Simulation summary

solid Zn2(C7H16NO)2(Et)2 (C7H16NO has SMILES CN(C)CCC(C)(C)[O-]), molecular solid, P21/c, 2 f.u. per primitive cell by rev-vdW-DF2 => mean Zn-O bond length 2.010 Å, mean Zn-C bond length 1.988 Å, mean Zn-N bond length 2.232 Å, shortest intermolecular H-H contact 2.16 Å, shortest intermolecular C-H contact 2.93 Å, shortest intermolecular C-C contact 3.69 Å
solid Zn(C4H11NO)(acac)2 (C4H11NO has SMILES CN(C)CCO), molecular solid, P-1, 2 f.u. per primitive cell by rev-vdW-DF2 => mean Zn-O bond length 2.105 Å, mean Zn-N bond length 2.236 Å, shortest intermolecular O-H contact 1.67 Å, shortest intermolecular C-H contact 2.56 Å, shortest intermolecular O-O contact 2.64 Å, shortest intermolecular Zn-O contact 4.04 Å